r2SCAN run on orthorhombic LaRh6In5 (Cmmm), (010) facet, 13.6 Å film finished: electron work function = 4.57 eV
LDA run on orthorhombic Sc2Se (Pnma), (100) facet, 14.4 Å film finished: electron work function = 3.66 eV
r2SCAN run on tetragonal Sc4O5 (I4/m), (001) facet, 6.5 Å film finished: electron work function = 1.50 eV
LDA run on rhombohedral PtAu3 (R-3m), (11-20) facet, 8.5 Å film finished: electron work function = 5.29 eV
r2SCAN run on Sr (Im-3m), (111) surface, 10.8 Å film finished: electron work function = 2.42 eV [lab value: Sr (Fm-3m): work function = 2.76 eV]
HSE06 run on hexagonal TiIrP (P-62m), (10-10) facet, 5.4 Å film (remark: doubtful) finished: electron work function = 4.28 eV
PBEsol run on Pd4Au3, (001)-oriented film, about 10 Å thick ({110} on the underlying cubic axes) finished: electron work function = 4.87 eV
HSE06 run on monoclinic Ba3Zn2Ge4 (C2/m), (110) facet, 8.2 Å film finished: electron work function = 2.99 eV
BEEF-vdW run on cubic MgGa3 (Pm-3m), (111) facet, 11.9 Å film (remark: doubtful) finished: electron work function = 4.03 eV
HSE06 run on monoclinic YCuSi3 (P2/m), (110) facet, 8.4 Å film finished: electron work function = 3.98 eV
PBEsol run on LuHCl, two-dimensional (2D) nanosheet finished: electron work function = 3.25 eV
r2SCAN run on Co2PtNi2, (001)-oriented film, about 8 Å thick ({110} on the underlying tetragonal axes) finished: electron work function = 4.19 eV
TM run on cubic MoPd12 (Im-3), (001) facet, 7.3 Å film finished: electron work function = 4.96 eV
HSE06 run on tetragonal V6Ga2C (I4/mmm), (101) facet, 13.2 Å film finished: electron work function = 4.28 eV
HSE06 run on orthorhombic Y2Co2Ga (Cmmm), (100) facet, 3.7 Å film (remark: doubtful) finished: electron work function = 3.01 eV
HSE06 run on monoclinic Au3Ag2Zn2 (C2/m), (001) facet, 12.6 Å film finished: electron work function = 4.73 eV